Simulation summary

- GaP [P-6m2, #187]: revPBE (remark: doubtful: it includes the strain energy of another functional's geometry) energy relative to the zinc blende structure 556.0 meV/atom